Simulation summary

SiC (carborundum) in P6₃mc, hexagonal wurtzite, tensile loading parallel to [10-10], cell otherwise free to deform by HSE06 on r2SCAN geometries (remark: the same calculation in r2SCAN missed its lab check) → ideal tensile strength (estimated at r2SCAN's peak strain) 58.2 GPa